Computed values

reaction CH₄* → CH₃* + H* on Rh(211) precovered with 7.5 CH₃ per nm², simulation cell of 1.07 nm² in the surface plane by rev-vdW-DF2 → TS C···H distance (bond cleavage) 1.53 Å, imaginary frequency of the transition state (magnitude, rigid slab) 763 cm^-1, net Bader charge of the adsorbate at the transition state -0.03 e, ZPE correction to E_a,fwd -0.10 eV
reaction Ru(PhEt)* → Ru(cyclo[C(CH2CH2)CHCHCHCHCH])* + H* on Ru(10-15) precovered with 13.3 O per nm², 1.35 nm² cell, PhEt: ethylbenzene by rev-vdW-DF2 (remark: the surface itself rearranges; the search may have missed a lower arrangement of the layer) → TS C···H distance (bond cleavage) 1.79 Å, imaginary frequency of the transition state (magnitude, rigid slab) 536 cm^-1, net Bader charge of the adsorbate at the transition state 1.11 e, ZPE correction to E_a,fwd -0.14 eV